Calculated properties

Formula  Symmetry  Functional  Shear modulus [GPa]  Young's modulus [GPa]  Poisson ratio  Density [g/cm³]  Hydrostatic bulk modulus [GPa]  Universal anisotropy index
tetragonal Sc5Ir4Pt  P4/mmm, No. 123  DFT (r2SCAN)  72.1  190  0.32  11.7  173  0.32